When MgAl (space group P-6m2) is calculated with WC, the total energy with respect to the CuPt structure type is 15.35 meV/atom.
When Zr2Ti4NbN7 (space group R-3m) (P = 12 GPa) is calculated with rSCAN, the V/N is 10.0 A^3/atom.
When ZnGa2Te4 (space group Fmm2) is calculated with PBE+D3, the V/N is 30.1 A^3/atom.
We ran GFN1-xTB (tight binding) on ordered Sn0.125Si0.375Ge0.5 (space group P-4m2) ([001] axis strained uniaxially by -0.8%) and found that its ΔE vs. the undeformed cell is 0.304 meV/atom and its uniaxial stress (+ tensile, − compressive) is -0.499 GPa.